DFT results

low-density non-crystalline InGaZnO4 (mass density 5.53 g/cm³), O atom (bonded to 3 In and 1 Ga at 1.86 to 2.29 Å), undefected host, quenched structure no. 1 / r2SCAN with semicore states (remark: such values missed their lab check; a learned potential made the glass) / NQCC C_Q for ¹⁷O: -2.59 MHz